Computed values

With PBE, we obtain for a sheet of Sc₂Se₂Te (+0.75% in-plane biaxial strain) (remark: doubtful) an E_vac − E_VBM of 5.53 eV.

With PBEsol, we obtain for a sheet of MoTe₂ (molybdenum ditelluride) an E_vac − E_VBM of 4.94 eV.

With PBE, we obtain for a sheet of WTe₂ (tungsten ditelluride) an E_vac − E_VBM of 4.70 eV.

With HSE06@PBE, we obtain for a sheet of ordered WS₀.₅Se₁.₅ (remark: doubtful) an E_vac − E_VBM of 5.22 eV.